With r²SCAN, we obtain for AgTaW₂ [Cmm2] a heat of formation of 0.24 eV atom⁻¹.
With GGA-PBEsol, we obtain for Ta₂Ru₂PtCo₃ [C2/m] a heat of formation of -0.29 eV atom⁻¹.
Calculations on ordered LiBr₀.₅Cl₀.₅ [Fd-3m] with LAK (remark: doubtful: it includes the strain energy of another functional's geometry) yield a heat of formation of -1.98 eV atom⁻¹.
With SevenNet-0 (machine-learned potential), we obtain for Sr₂HfTaO₆ [P4/mmm] a heat of formation of -3.13 eV atom⁻¹.
Calculations on lanthanum lutetium oxide [C2/m] with r2SCAN+D3(BJ) (remark: doubtful: it includes the strain energy of another functional's geometry) yield a heat of formation of -3.79 eV atom⁻¹.
With GGA-PBE, we obtain for K₂MnPI [Ima2] (ferromagnetic) a heat of formation of -0.57 eV atom⁻¹.
With GGA-PBEsol, we obtain for TlSbTi₂O₆ [Amm2] a heat of formation of -2.30 eV atom⁻¹.
Calculations on TiV₃O₈ [C2/m] with LDA (remark: doubtful: it includes the strain energy of another functional's geometry) yield a heat of formation of -2.91 eV atom⁻¹.
With GGA-PBEsol, we obtain for BaCaZr₂O₆ [P4/mmm] (remark: doubtful) a heat of formation of -3.31 eV atom⁻¹.
Calculations on Ru3Co6Cu5 [P3m1] with PET-OMat-S (machine-learned potential) yield a heat of formation of 0.14 eV atom⁻¹.
With LDA, we obtain for manganese monoxide [I-4m2] a heat of formation of -1.38 eV atom⁻¹. When MnO (cubic, Fm-3m) is measured, the formation enthalpy is -385.1 kJ/mol, or -1.996 eV/atom (298 K).
Calculations on ordered Hf₀.₄Zr₀.₆N [R-3m] with PET-OMAD-S (machine-learned potential) yield a heat of formation of -1.96 eV atom⁻¹.